DFT results

- TaRu₅Al₄ (P1̄, triclinic), neutral ruthenium vacancy (next to 6 Al, 6 Ru and 2 Ta), 30-atom cell: DFT (PBEsol) density of states within about 0.4 eV of the Fermi level 0.577 states/eV per atom
- Ti₃Sn (Pm3̄m, cubic), barium-for-titanium substitution, 1 in 24: vdW-DF3-opt1 density of states within about 0.4 eV of the Fermi level 1.405 states/eV per atom
- Ta₃Mo (P4/nmm, tetragonal), neutral molybdenum vacancy, 32-atom cell: DFT (PBEsol) density of states within about 0.4 eV of the Fermi level 1.027 states/eV per atom
- Ta₅MoC₅ (P1, triclinic): DFT (r2SCAN) density of states within about 0.4 eV of the Fermi level 0.331 states/eV per atom, energy of mixing from Mo6C5 and Ta6C5 in the C2/m structure -9.656 meV/atom
- Pd₇InSb₂ (I4/mmm, tetragonal), neutral antimony vacancy, 30-atom cell: DFT (PBEsol) density of states within about 0.4 eV of the Fermi level 0.419 states/eV per atom
- YPd₆Al (P4/mmm, tetragonal): DFT (r2SCAN) density of states within about 0.4 eV of the Fermi level 0.618 states/eV per atom
- La₂BiTe (R3̄m, rhombohedral), selenium-for-tellurium substitution, 1 in 7: hybrid DFT (HSE06) density of states within about 0.4 eV of the Fermi level 0.375 states/eV per atom
- La₅Pt₂Sn (Fmmm, orthorhombic), potassium-for-lanthanum substitution (3-fold site), 1 in 20: HSE12s density of states within about 0.4 eV of the Fermi level 0.812 states/eV per atom
- Hf2Ti2BiSb (I4mm), Ga substituting for Sb, 1 in 5: DFT (r2SCAN) density of states within about 0.4 eV of the Fermi level 0.656 states/eV per atom
- Hf₂Ti₂VN₅ (R3̄m, rhombohedral), phosphorus-for-nitrogen substitution (next to 6 Hf), 20% P: BEEF-vdW density of states within about 0.4 eV of the Fermi level 0.567 states/eV per atom
- Ti₆Ga₂N (P4/mmm, tetragonal): rMS-RPBEl density of states within about 0.4 eV of the Fermi level 1.016 states/eV per atom
- Ti2WMoC3 (P1): DFT (PBEsol) density of states within about 0.4 eV of the Fermi level 0.354 states/eV per atom
- BaCaTa2O6 (P4/mmm): DFT (PBEsol) density of states within about 0.4 eV of the Fermi level 0.242 states/eV per atom
- Y₅Ni₂As (Fmmm, orthorhombic), neutral interstitial arsenic, 32-atom cell: hybrid DFT (HSE06) density of states within about 0.4 eV of the Fermi level 0.627 states/eV per atom
- Ba₃SnN (Pm3̄m, cubic), neutral interstitial tin, 40-atom cell: DFT (r2SCAN) density of states within about 0.4 eV of the Fermi level 0.805 states/eV per atom
- Y₂RhPd (P4/mmm, tetragonal), lithium-for-palladium substitution, 1 in 8: hybrid DFT (HSE06) density of states within about 0.4 eV of the Fermi level 0.479 states/eV per atom
- Sc₃HfC₂S₂ (P3m1, trigonal), neutral carbon vacancy (next to 3 Hf and 3 Sc), 32-atom cell: DFT (PBEsol) density of states within about 0.4 eV of the Fermi level 0.297 states/eV per atom
- Ta₂Si (I4/mcm, tetragonal), iridium-for-tantalum substitution, 1 in 16: hybrid DFT (HSE06) density of states within about 0.4 eV of the Fermi level 0.426 states/eV per atom
- Pd2BiTe3 (P-3m1), I substituting for Te, 1 in 18: AM05 density of states within about 0.4 eV of the Fermi level 0.504 states/eV per atom
- Cu₂GeS₃ (Imm2, orthorhombic), selenium-for-sulfur substitution (next to 3 Cu and 1 Ge), 1 in 15: r2SCAN+SOC density of states within about 0.4 eV of the Fermi level 0.121 states/eV per atom
- Ge₅Te₆ (C2/m, monoclinic): DFT (PBEsol) density of states within about 0.4 eV of the Fermi level 0.478 states/eV per atom, shear modulus (Hill average) 18.82 GPa, Young's modulus (Hill average) 49.64 GPa, Poisson's ratio (Hill average) 0.318, longitudinal speed of sound in a polycrystal 3.304 km/s, transverse speed of sound in a polycrystal 1.706 km/s
- BaCa₃Pd (Pm3̄m, cubic), neutral barium vacancy, 40-atom cell: DFT (PBEsol) density of states within about 0.4 eV of the Fermi level 0.897 states/eV per atom
- HfTiSi (Pnma, orthorhombic): DFT (PBEsol) density of states within about 0.4 eV of the Fermi level 0.946 states/eV per atom
- Heusler GdPd₂In, calcium-for-gadolinium substitution, 1 in 8: DFT (PBEsol) density of states within about 0.4 eV of the Fermi level 0.577 states/eV per atom, spin polarisation near the Fermi level -3.15 %, net spin moment of the cell 50.15 μB, largest spin moment on one atom 6.998 μB